First-principles data

Formula; Space group; System; Functional; Result
fergusonite GdNbO4; -; +3% isotropic strain within the (001) plane; DFT-r2SCAN; "maximum spin magnetic moment on a single atom 6.940 μB; energy relative to the unstrained structure 8.132 meV atom⁻¹; mean in-plane stress (negative in compression) 2.462 GPa"
CaMnCl4; P2/m; -; DFT-PBEsol; maximum spin magnetic moment on a single atom 4.337 μB
Ca2LaRuO6; C2/m; -; DFT-HSE06; maximum spin magnetic moment on a single atom 2.232 μB
MgMn7S4Se4; P3m1; on the lattice of MgZn7S4Se4; DFT-r2SCAN; maximum spin magnetic moment on a single atom 4.441 μB